Computed values

Li<sub>2</sub>Se<sub>2</sub>Sr (space group P-3m1, no. 164) was studied in DFT-HSE06, where its calculated smallest direct gap equals 4.116 eV and its hole mass (harmonic mean over directions) equals 0.522 m_e.
Within DFT-PBEsol, Ga<sub>2</sub>GeTe (space group Pmn2<sub>1</sub>, no. 31) is found to have a volume of 26.6 Å³ per atom.